Simulation summary

the gas-phase reaction TaCl5 + NH3 → TaCl4(NH2) + HCl / transition-state theory on ωB97M(2)//PBE0-D3(BJ) (remark: not checked against measurements; the barrier from the reactants' complex may be much higher) / log10(k_obs/s⁻¹) under pseudo-first-order conditions, 100 Pa co-reactant, 200 °C -0.2 / log10(k_obs/s⁻¹) under pseudo-first-order conditions, 100 Pa co-reactant, 300 °C 0.4 / log10(k_obs/s⁻¹) under pseudo-first-order conditions, 100 Pa co-reactant, 400 °C 0.8
gas-phase reaction Si2H6 + HF → SiH3F + SiH4 / transition-state theory on r2SCAN-D4//PBE0-D3(BJ) (remark: not checked against measurements; the barrier from the reactants' complex may be much higher) / log10(k_obs/s⁻¹) under pseudo-first-order conditions, 100 Pa co-reactant, 200 °C -10.4 / log10(k_obs/s⁻¹) under pseudo-first-order conditions, 100 Pa co-reactant, 300 °C -8.0 / log10(k_obs/s⁻¹) under pseudo-first-order conditions, 100 Pa co-reactant, 400 °C -6.3
gas-phase reaction GeBr4 + HF → GeFBr3 + HBr / transition-state theory on r2SCAN-D4//PBE0-D3(BJ) (remark: not checked against measurements; the barrier from the reactants' complex may be much higher) / log10(k_obs/s⁻¹) under pseudo-first-order conditions, 100 Pa co-reactant, 200 °C -7.8 / log10(k_obs/s⁻¹) under pseudo-first-order conditions, 100 Pa co-reactant, 300 °C -5.8 / log10(k_obs/s⁻¹) under pseudo-first-order conditions, 100 Pa co-reactant, 400 °C -4.4
the gas-phase reaction MoO2I2 + H2 → MoO2HI + HI / transition-state theory on ωB97M(2)//ωB97M-V (remark: not checked against measurements) / log10(k_obs/s⁻¹) under pseudo-first-order conditions, 100 Pa co-reactant, 200 °C -12.8 / log10(k_obs/s⁻¹) under pseudo-first-order conditions, 100 Pa co-reactant, 300 °C -9.8 / log10(k_obs/s⁻¹) under pseudo-first-order conditions, 100 Pa co-reactant, 400 °C -7.7
gas-phase reaction Bi(NEt2)3 + H2O → Bi(NEt2)2(OH) + HNEt2 / transition-state theory on r2SCAN-D4//PBE0-D3(BJ) (remark: not checked against measurements; the reactants first form a complex; the barrier from the reactants' complex may be much higher) / log10(k_obs/s⁻¹) under pseudo-first-order conditions, 100 Pa co-reactant, 200 °C 3.6 / log10(k_obs/s⁻¹) under pseudo-first-order conditions, 100 Pa co-reactant, 300 °C 3.4 / log10(k_obs/s⁻¹) under pseudo-first-order conditions, 100 Pa co-reactant, 400 °C 3.2
gas-phase reaction GeMe4 + NH3 → GeMe3(NH2) + CH4 / transition-state theory on ωB97M(2)//PBE0-D3(BJ) (remark: not checked against measurements; the barrier from the reactants' complex may be much higher) / log10(k_obs/s⁻¹) under pseudo-first-order conditions, 100 Pa co-reactant, 200 °C -22.8 / log10(k_obs/s⁻¹) under pseudo-first-order conditions, 100 Pa co-reactant, 300 °C -18.2 / log10(k_obs/s⁻¹) under pseudo-first-order conditions, 100 Pa co-reactant, 400 °C -15.0
gas-phase reaction SiH3(NMe2) + H2O → SiH2(NMe2)(OH) + H2 / transition-state theory on ωB97M(2)//PBE0-D3(BJ) (remark: not checked against measurements; the barrier from the reactants' complex may be much higher) / log10(k_obs/s⁻¹) under pseudo-first-order conditions, 100 Pa co-reactant, 200 °C -12.8 / log10(k_obs/s⁻¹) under pseudo-first-order conditions, 100 Pa co-reactant, 300 °C -10.2 / log10(k_obs/s⁻¹) under pseudo-first-order conditions, 100 Pa co-reactant, 400 °C -8.4
gas-phase reaction Mn(EtCp)2 + NH3 → Mn(EtCp)(NH2) + EtCpH / transition-state theory on ωB97M-V//PBE0-D3(BJ) (remark: not checked against measurements; the functionals disagree widely; a ground state's spin is unsure; the products need a change of spin; the barrier from the reactants' complex may be much higher) / log10(k_obs/s⁻¹) under pseudo-first-order conditions, 100 Pa co-reactant, 200 °C -19.8 / log10(k_obs/s⁻¹) under pseudo-first-order conditions, 100 Pa co-reactant, 300 °C -15.9 / log10(k_obs/s⁻¹) under pseudo-first-order conditions, 100 Pa co-reactant, 400 °C -13.1
gas-phase reaction Li(Me-amd) + H2O → Li(OH) + HMe-amd, Me-amd: N,N'-dimethylacetamidinato / transition-state theory on PBE0-D3(BJ) (remark: not checked against measurements; the saddle lies below the separated products; the reactants first form a complex; the barrier from the reactants' complex may be much higher) / log10(k_obs/s⁻¹) under pseudo-first-order conditions, 100 Pa co-reactant, 200 °C 3.0 / log10(k_obs/s⁻¹) under pseudo-first-order conditions, 100 Pa co-reactant, 300 °C 3.7 / log10(k_obs/s⁻¹) under pseudo-first-order conditions, 100 Pa co-reactant, 400 °C 4.3
gas-phase reaction InEt2(hmds) + NH3 → InEt2(NH2) + SiMe3(NHSiMe3), hmds: bis(trimethylsilyl)amido / transition-state theory on PBE0-D3(BJ) (remark: not checked against measurements; the saddle lies below the separated products; the barrier from the reactants' complex may be much higher) / log10(k_obs/s⁻¹) under pseudo-first-order conditions, 100 Pa co-reactant, 200 °C 1.7 / log10(k_obs/s⁻¹) under pseudo-first-order conditions, 100 Pa co-reactant, 300 °C 1.8 / log10(k_obs/s⁻¹) under pseudo-first-order conditions, 100 Pa co-reactant, 400 °C 1.8
gas-phase reaction V(NEtMe)4 + HF → VF(NEtMe)3 + HNEtMe / transition-state theory on ωB97M(2)//PBE0-D3(BJ) (remark: not checked against measurements; the reactants first form a complex; the barrier from the reactants' complex may be much higher) / log10(k_obs/s⁻¹) under pseudo-first-order conditions, 100 Pa co-reactant, 200 °C 5.2 / log10(k_obs/s⁻¹) under pseudo-first-order conditions, 100 Pa co-reactant, 300 °C 4.6 / log10(k_obs/s⁻¹) under pseudo-first-order conditions, 100 Pa co-reactant, 400 °C 4.2
the gas-phase reaction Nb(OEt)5 + NH3 → Nb(NH2)(OEt)4 + EtOH / transition-state theory on ωB97M(2)//PBE0-D3(BJ) (remark: not checked against measurements; the saddle lies below the separated products; the barrier from the reactants' complex may be much higher) / log10(k_obs/s⁻¹) under pseudo-first-order conditions, 100 Pa co-reactant, 200 °C -0.8 / log10(k_obs/s⁻¹) under pseudo-first-order conditions, 100 Pa co-reactant, 300 °C -0.3 / log10(k_obs/s⁻¹) under pseudo-first-order conditions, 100 Pa co-reactant, 400 °C 0.0
the gas-phase reaction ZrCp2Me2 + NH3 → ZrCpMe2(NH2) + CpH / transition-state theory on ωB97M(2)//PBE0-D3(BJ) (remark: not checked against measurements; the barrier from the reactants' complex may be much higher) / log10(k_obs/s⁻¹) under pseudo-first-order conditions, 100 Pa co-reactant, 200 °C -15.3 / log10(k_obs/s⁻¹) under pseudo-first-order conditions, 100 Pa co-reactant, 300 °C -12.2 / log10(k_obs/s⁻¹) under pseudo-first-order conditions, 100 Pa co-reactant, 400 °C -9.9
gas-phase reaction AsEt3 + H2O → AsEt2(OH) + C2H6 / transition-state theory on ωB97M(2)//PBE0-D3(BJ) (remark: not checked against measurements; the barrier from the reactants' complex may be much higher) / log10(k_obs/s⁻¹) under pseudo-first-order conditions, 100 Pa co-reactant, 200 °C -26.9 / log10(k_obs/s⁻¹) under pseudo-first-order conditions, 100 Pa co-reactant, 300 °C -21.7 / log10(k_obs/s⁻¹) under pseudo-first-order conditions, 100 Pa co-reactant, 400 °C -18.0
gas-phase reaction Pd(acac)2 + HF → PdF(acac) + Hacac, acac: acetylacetonato / transition-state theory on CCSD(T)//PBE0-D3(BJ) (remark: not checked against measurements; the saddle lies below the separated products; the barrier from the reactants' complex may be much higher) / log10(k_obs/s⁻¹) under pseudo-first-order conditions, 100 Pa co-reactant, 200 °C -8.6 / log10(k_obs/s⁻¹) under pseudo-first-order conditions, 100 Pa co-reactant, 300 °C -5.3 / log10(k_obs/s⁻¹) under pseudo-first-order conditions, 100 Pa co-reactant, 400 °C -2.9
gas-phase reaction Fe(acac)3 + HF → FeF(acac)2 + Hacac, acac: acetylacetonato / transition-state theory on r2SCAN-D4//ωB97M-V (remark: not checked against measurements; a ground state's spin is unsure; the barrier from the reactants' complex may be much higher) / log10(k_obs/s⁻¹) under pseudo-first-order conditions, 100 Pa co-reactant, 200 °C -1.0 / log10(k_obs/s⁻¹) under pseudo-first-order conditions, 100 Pa co-reactant, 300 °C -0.6 / log10(k_obs/s⁻¹) under pseudo-first-order conditions, 100 Pa co-reactant, 400 °C -0.3
gas-phase reaction Si(OMe)4 + NH3 → Si(NH2)(OMe)3 + MeOH / transition-state theory on CCSD(T)//PBE0-D3(BJ) (remark: not checked against measurements; the barrier from the reactants' complex may be much higher) / log10(k_obs/s⁻¹) under pseudo-first-order conditions, 100 Pa co-reactant, 200 °C -12.1 / log10(k_obs/s⁻¹) under pseudo-first-order conditions, 100 Pa co-reactant, 300 °C -9.5 / log10(k_obs/s⁻¹) under pseudo-first-order conditions, 100 Pa co-reactant, 400 °C -7.7
gas-phase reaction PdCp(allyl) + H2O → PdCp(OH) + propene / transition-state theory on ωB97M-V//PBE0-D3(BJ) (remark: not checked against measurements; the saddle lies below the separated products; unsure, as CCSD(T) disagrees; a ground state's spin is unsure; the products need a change of spin; the barrier from the reactants' complex may be much higher) / log10(k_obs/s⁻¹) under pseudo-first-order conditions, 100 Pa co-reactant, 200 °C -9.3 / log10(k_obs/s⁻¹) under pseudo-first-order conditions, 100 Pa co-reactant, 300 °C -7.3 / log10(k_obs/s⁻¹) under pseudo-first-order conditions, 100 Pa co-reactant, 400 °C -5.8
the gas-phase reaction AsCl3 + NH3 → AsCl2(NH2) + HCl / transition-state theory on CCSD(T)//PBE0-D3(BJ) (remark: not checked against measurements; the barrier from the reactants' complex may be much higher) / log10(k_obs/s⁻¹) under pseudo-first-order conditions, 100 Pa co-reactant, 200 °C -1.1 / log10(k_obs/s⁻¹) under pseudo-first-order conditions, 100 Pa co-reactant, 300 °C -0.4 / log10(k_obs/s⁻¹) under pseudo-first-order conditions, 100 Pa co-reactant, 400 °C 0.1
the gas-phase reaction InH3 + NH3 → InH2(NH2) + H2 / transition-state theory on r2SCAN-D4//PBE0-D3(BJ) (remark: not checked against measurements; the barrier from the reactants' complex may be much higher) / log10(k_obs/s⁻¹) under pseudo-first-order conditions, 100 Pa co-reactant, 200 °C -2.9 / log10(k_obs/s⁻¹) under pseudo-first-order conditions, 100 Pa co-reactant, 300 °C -1.7 / log10(k_obs/s⁻¹) under pseudo-first-order conditions, 100 Pa co-reactant, 400 °C -0.9
gas-phase reaction Sc(iPr-amd)3 + H2O → Sc(OH)(iPr-amd)2 + HiPr-amd, iPr-amd: N,N'-diisopropylacetamidinato / transition-state theory on ωB97M(2)//ωB97M-V (remark: not checked against measurements; the saddle lies below the separated products; the reactants first form a complex; the barrier from the reactants' complex may be much higher) / log10(k_obs/s⁻¹) under pseudo-first-order conditions, 100 Pa co-reactant, 200 °C 1.7 / log10(k_obs/s⁻¹) under pseudo-first-order conditions, 100 Pa co-reactant, 300 °C 1.7 / log10(k_obs/s⁻¹) under pseudo-first-order conditions, 100 Pa co-reactant, 400 °C 1.6
gas-phase reaction Sn(iPr)(NMe2)3 + HF → Sn(iPr)F(NMe2)2 + HNMe2 / transition-state theory on r2SCAN-D4//PBE0-D3(BJ) (remark: not checked against measurements; the reactants first form a complex; the barrier from the reactants' complex may be much higher; at the collision or kT/h limit) / log10(k_obs/s⁻¹) under pseudo-first-order conditions, 100 Pa co-reactant, 400 °C 6.9
the gas-phase reaction SnF4 + NH3 → SnF3(NH2) + HF / transition-state theory on PBE0-D3(BJ) (remark: not checked against measurements; the saddle lies below the separated products; the reactants first form a complex; the barrier from the reactants' complex may be much higher) / log10(k_obs/s⁻¹) under pseudo-first-order conditions, 100 Pa co-reactant, 200 °C 4.1 / log10(k_obs/s⁻¹) under pseudo-first-order conditions, 100 Pa co-reactant, 300 °C 3.9 / log10(k_obs/s⁻¹) under pseudo-first-order conditions, 100 Pa co-reactant, 400 °C 3.7
gas-phase reaction Bi(OEt)3 + NH3 → Bi(NH2)(OEt)2 + EtOH / transition-state theory on CCSD(T)//PBE0-D3(BJ) (remark: not checked against measurements; the saddle lies below the separated products; the barrier from the reactants' complex may be much higher) / log10(k_obs/s⁻¹) under pseudo-first-order conditions, 100 Pa co-reactant, 200 °C -2.6 / log10(k_obs/s⁻¹) under pseudo-first-order conditions, 100 Pa co-reactant, 300 °C -1.8 / log10(k_obs/s⁻¹) under pseudo-first-order conditions, 100 Pa co-reactant, 400 °C -1.3